Simulation summary

1. amorphous Hf–Y–O–N (25.7 at.% Hf, 12.6 at.% Y, 44.4 at.% O and 17.3 at.% N): r2SCAN+rVV10 (remark: a learned potential made the glass) minimum thermal conductivity κ_min at 300 K from the Cahill model 0.88 W/m·K, κ_min (Cahill-Pohl, high-T limit) 0.97 W/m·K, v_L 4.84 km/s, S-wave velocity 2.52 km/s
2. amorphous Ta46Ti31Pb23 oxide: r2SCAN+rVV10 (remark: a learned potential made the glass) minimum thermal conductivity κ_min at 300 K from the Cahill model 0.68 W/m·K, κ_min (Cahill-Pohl, high-T limit) 0.72 W/m·K, v_L 3.72 km/s, S-wave velocity 1.97 km/s
3. amorphous GeSbTe (atomic ratio Ge:Sb:Te = 17:18:65): r2SCAN+rVV10 (remark: a learned potential made the glass; its conductivities tend to be high) minimum thermal conductivity κ_min at 300 K from the Cahill model 0.25 W/m·K, κ_min (Cahill-Pohl, high-T limit) 0.25 W/m·K, v_L 2.30 km/s, S-wave velocity 1.22 km/s
4. amorphous Zn–In–O (35.8 at.% Zn, 11.3 at.% In and 52.8 at.% O): r2SCAN+rVV10 (remark: a learned potential made the glass) minimum thermal conductivity κ_min at 300 K from the Cahill model 0.93 W/m·K, κ_min (Cahill-Pohl, high-T limit) 1.1 W/m·K, v_L 5.14 km/s, S-wave velocity 2.47 km/s